{"formula": "GaAlNAs(11-20) slab", "sg": "R3m, #160", "case": "5.4-Å-thick slab", "xc": "DFT-r2SCAN", "surface energy [J/m²]": 0.57}
{"formula": "Ge5C(11-20) slab", "sg": "P3m1, #156", "case": "7.5-Å-thick slab", "xc": "DFT-r2SCAN", "surface energy [J/m²]": 0.77}
{"formula": "MnFeAl2Sn2", "sg": "P-4m2", "case": "(001) surface, 12.0 Å film", "xc": "DFT-PBEsol", "surface energy [J/m²]": 1.01}
{"formula": "In2CS(11-20) slab", "sg": "R3m, #160", "case": "11.5-Å-thick slab", "xc": "DFT (LDA)", "remark": "doubtful: it includes the strain energy of another functional's geometry", "surface energy [J/m²]": 0.95}
{"formula": "PdNi2(0 0 1) slab", "sg": "C2/c, #15", "case": "8.4-Å-thick slab", "xc": "PET-OMat-S (machine-learned potential)", "surface energy [J/m²]": 1.65}
{"formula": "GaAlAs2", "sg": "Cm", "case": "(010) surface, 4.0 Å film", "xc": "DFT-PBEsol", "surface energy [J/m²]": 0.60}
{"formula": "YAl2Ge2", "sg": "P-3m1", "case": "(11-20) surface, 6.4 Å film", "xc": "PET-OMat-S (machine-learned potential)", "surface energy [J/m²]": 0.85}
{"formula": "ScRuGe", "sg": "P-62m", "case": "(10-10) surface, 5.9 Å film", "xc": "DFT (LDA)", "surface energy [J/m²]": 2.35}
{"formula": "B1 indium mononitride(0 0 1) slab", "case": "9.4-Å-thick slab", "xc": "PET-OMat-S (machine-learned potential)", "surface energy [J/m²]": 0.68}
{"formula": "Cd2SSe", "sg": "P3m1", "case": "(11-20) surface, 8.4 Å film", "xc": "LAK", "remark": "doubtful: it includes the strain energy of another functional's geometry", "surface energy [J/m²]": 0.40}
{"formula": "CdPbO2(0 1 0) slab", "sg": "P2_1/m, #11", "case": "4.0-Å-thick slab", "xc": "DFT-PBEsol", "surface energy [J/m²]": 0.49}
{"formula": "Mn2SiGe(1 0 0) slab", "sg": "P2_1, #4", "case": "9.1-Å-thick slab", "xc": "PET-OMat-S (machine-learned potential)", "surface energy [J/m²]": 1.45}
{"formula": "CaMnFeAs2", "sg": "I-4m2", "case": "(100) surface, 3.8 Å film", "xc": "DFT-PBEsol", "surface energy [J/m²]": 1.20}
{"formula": "LuYNi2In(0 1 0) slab", "sg": "Amm2, #38", "case": "7.7-Å-thick slab", "xc": "DFT-PBE", "remark": "doubtful: it includes the strain energy of another functional's geometry", "surface energy [J/m²]": 1.52}
{"formula": "Mg2Zn(0 0 1) slab", "sg": "C2/m, #12", "case": "21.3-Å-thick slab", "xc": "DFT-PBEsol", "surface energy [J/m²]": 0.83}
{"formula": "Li4NCl(11-20) slab", "sg": "R-3m, #166", "case": "5.4-Å-thick slab", "xc": "DFT (LDA)", "remark": "doubtful: it includes the strain energy of another functional's geometry", "surface energy [J/m²]": 0.65}